Q: What does GGA-PBEsol give for Ta1 W5 [C2/m, monoclinic]?
A: The θD from the mean sound velocity is 362.7 K.

Q: What does GGA-PBEsol give for Al1 Ru6 Ti5 [Immm, orthorhombic]?
A: The θD from the mean sound velocity is 503.0 K.

Task: estimate the r²SCAN result for Al1 Co2 Ge1 [Fm-3m, cubic].
Answer: θD from the mean sound velocity 517.0 K

Task: estimate the rev-vdW-DF2 result for NaCl-type SrO.
Answer: θD from the mean sound velocity 440.9 K
In experiments on it, the Debye temperature is 438.1 K (rock salt, 298 K, from elastic constants, Hill average of single-crystal elastic constants, ultrasonic pulse).

Task: estimate the HISS result for At2 Zn1 [I-42d, tetragonal].
Answer: θD from the mean sound velocity 87.20 K

Q: What does r²SCAN give for Ge1 Pt2 Sn1 [Fdd2, orthorhombic]?
A: The θD from the mean sound velocity is 233.4 K.

Task: estimate the r²SCAN result for Ni1 Si2 Ta1 [Cmcm, orthorhombic] (at the lattice parameters of ZrNiSi2).
Answer: θD from the mean sound velocity 323.8 K

Q: What does GGA-PBEsol give for Ca3 Ir2 Sr2 [C2/m, monoclinic]?
A: The θD from the mean sound velocity is 199.3 K.

Q: What does GGA-PBEsol give for VAs2 [I4/mmm]?
A: The θD from the mean sound velocity is 419.1 K.

Task: estimate the r²SCAN result for Al3 Co1 Cu2 Li1 Sc1 Ta1 [Pm, monoclinic].
Answer: θD from the mean sound velocity 375.3 K

Task: estimate the GAM result for tetragonal VIr.
Answer: θD from the mean sound velocity 430.8 K

Task: estimate the GGA-PBEsol result for K2CdSnCl6 [R3].
Answer: θD from the mean sound velocity 178.5 K